Q: What does MACE-MPA-0 (machine-learned potential) give for TaNiSi in F-43m (-1% biaxial strain in the (001) plane)?
A: The lowest zone-center optical phonon frequency (negative if imaginary) is 191.3 cm^-1.

Q: What does PET-MAD-S 1.6 (machine-learned potential) give for hexagonal TiPt2Ga in P63/mmc?
A: The lowest zone-center optical phonon frequency (negative if imaginary) is 42.25 cm^-1.

Q: What does PBEsol give for rhombohedral SrAu in R-3m?
A: The lowest zone-center optical phonon frequency (negative if imaginary) is 40.38 cm^-1.

Task: estimate the HSEsol result for tetragonal Ta2AuMg in P4/mmm.
Answer: lowest zone-center optical phonon frequency (negative if imaginary) 93.40 cm^-1

Task: estimate the MACE-MPA-0 (machine-learned potential) result for TmBi2S4Br in P4/mmm.
Answer: lowest zone-center optical phonon frequency (negative if imaginary) -40.69 cm^-1

Q: What does HSE12s give for SrMgCu2Cd2 in P-3m1?
A: The lowest zone-center optical phonon frequency (negative if imaginary) is 58.37 cm^-1.

Q: What does PET-MAD-S 1.6 (machine-learned potential) give for LiYRhBi in F-43m?
A: The lowest zone-center optical phonon frequency (negative if imaginary) is 101.4 cm^-1.

Task: estimate the PBEsol result for trigonal Sn6STe5 in P-3m1 (-4.5% (10-10) biaxial strain) (remark: doubtful: differences from other cells or methods may come from unequal k-meshes, smearings or other settings).
Answer: lowest zone-center optical phonon frequency (negative if imaginary) 13.53 cm^-1

Q: What does PBEsol give for hexagonal KLuO2 in P63/mmc (shear strain of +4.5% between the [1-100] and [11-20] directions)?
A: The lowest zone-center optical phonon frequency (negative if imaginary) is 40.66 cm^-1.

Task: estimate the PET-MAD-S 1.6 (machine-learned potential) result for Ra2SrWO6 in C2/m.
Answer: lowest zone-center optical phonon frequency (negative if imaginary) -31.83 cm^-1

Task: estimate the SevenNet-0 (machine-learned potential) result for rhombohedral Y2ZnGeO6 in R3.
Answer: lowest zone-center optical phonon frequency (negative if imaginary) 134.6 cm^-1

Task: estimate the PBEsol result for SrRhSn in P4/nmm (+2% uniaxial strain along [110]).
Answer: lowest zone-center optical phonon frequency (negative if imaginary) 74.40 cm^-1

Task: estimate the SOGGA result for Fr2CdH4 in I4/mmm (on the lattice of Fr2MgH4).
Answer: lowest zone-center optical phonon frequency (negative if imaginary) 50.95 cm^-1, average high-frequency dielectric constant 5.583, isotropically averaged refractive index n(λ → ∞) 2.363 and birefringence n∥ − n⊥ relative to the optic axis -0.235

Task: estimate the PBEsol result for TiTaAl6 in C2/m.
Answer: lowest zone-center optical phonon frequency (negative if imaginary) 153.8 cm^-1, λep 0.167 and conduction-electron mean free path at 300 K 14.65 nm

Q: What does r2SCAN+D3(BJ) give for trigonal AsP in P-3m1 (at 6 GPa)?
A: The lowest zone-center optical phonon frequency (negative if imaginary) is 63.64 cm^-1.

Task: estimate the SevenNet-l3i5 (machine-learned potential) result for CrSn2 in P6222 (remark: not the ground state).
Answer: lowest zone-center optical phonon frequency (negative if imaginary) 30.33 cm^-1

Task: estimate the r²SCAN result for orthorhombic NiCuAl in Amm2.
Answer: lowest zone-center optical phonon frequency (negative if imaginary) 71.25 cm^-1

Q: What does PET-OMAD-S+D3(BJ) (machine-learned potential) give for tetragonal CdSiN2 in I-42d (at 2 GPa)?
A: The lowest zone-center optical phonon frequency (negative if imaginary) is 104.6 cm^-1, the Tr(κL)/3 at 300 K is 26.70 W m-1 K-1, the basal-plane (⊥ c) lattice thermal conductivity at T = 300 K is 28.01 W m-1 K-1, the lattice thermal conductivity parallel to c (300 K) is 24.09 W m-1 K-1 and the directionally averaged lattice thermal conductivity at 300 K without isotope scattering is 28.32 W m-1 K-1.

Task: estimate the r²SCAN result for orthorhombic Hg3MgSeTe3 in Pmm2.
Answer: lowest zone-center optical phonon frequency (negative if imaginary) 14.79 cm^-1

Q: What does r²SCAN give for Y3Sb2Te in P-3m1?
A: The lowest zone-center optical phonon frequency (negative if imaginary) is 79.55 cm^-1.

Q: What does r²SCAN give for monoclinic Zr2NiPb in P21/m?
A: The lowest zone-center optical phonon frequency (negative if imaginary) is 52.49 cm^-1.

Q: What does PBEsol give for C15 HfCr2?
A: The lowest zone-center optical phonon frequency (negative if imaginary) is 164.8 cm^-1.

Q: What does r²SCAN give for tetragonal ZrVW2 in P4/mmm?
A: The lowest zone-center optical phonon frequency (negative if imaginary) is 87.99 cm^-1, the ab-plane electron-phonon resistivity at 300 K is 24.14 μΩ·cm, the phonon resistivity ρph parallel to c at T = 300 K is 39.17 μΩ·cm, the λep is 1.171 and the conduction-electron mean free path at 300 K is 2.582 nm.

Task: estimate the r2SCAN+D3(BJ)-ATM result for rhombohedral SrLaAsS in R3m.
Answer: lowest zone-center optical phonon frequency (negative if imaginary) 97.92 cm^-1

Task: estimate the HSE06 result for trigonal ordered ZnS0.25Se0.75 in P3m1 (at 6 GPa).
Answer: lowest zone-center optical phonon frequency (negative if imaginary) 41.01 cm^-1

Q: What does GAM give for CdHg3Te4 in R3m?
A: The lowest zone-center optical phonon frequency (negative if imaginary) is 18.02 cm^-1.

Q: What does r²SCAN give for orthorhombic ordered AlAs0.5Sb0.5 in Pmn21 (at 1.5 GPa)?
A: The lowest zone-center optical phonon frequency (negative if imaginary) is 49.04 cm^-1, the Tr(κL)/3 at 300 K is 36.23 W m-1 K-1 and the directionally averaged lattice thermal conductivity at 300 K without isotope scattering is 36.91 W m-1 K-1.

Q: What does HISS give for rhombohedral In5Al2P4As3 in R3m (+2.4% (0001) biaxial strain)?
A: The lowest zone-center optical phonon frequency (negative if imaginary) is 33.53 cm^-1.

Task: estimate the rVV10 result for PtSn2Se6 in R-3.
Answer: lowest zone-center optical phonon frequency (negative if imaginary) 56.16 cm^-1

Task: estimate the vdW-DF-cx result for 2H-molybdenum(IV) telluride in P63/mmc (shear strain of +2.4% between the [11-20] and [0001] directions).
Answer: lowest zone-center optical phonon frequency (negative if imaginary) 31.02 cm^-1

Task: estimate the PBEsol result for orthorhombic caesium nitrite in Imm2.
Answer: lowest zone-center optical phonon frequency (negative if imaginary) 45.99 cm^-1, average high-frequency dielectric constant 2.171 and isotropically averaged refractive index n(λ → ∞) 1.473

Task: estimate the r²SCAN result for rhombohedral cadmium(II) oxide in R3m (uniaxial strain ∥ [0001]: +2%, transverse dimensions constant).
Answer: lowest zone-center optical phonon frequency (negative if imaginary) 46.53 cm^-1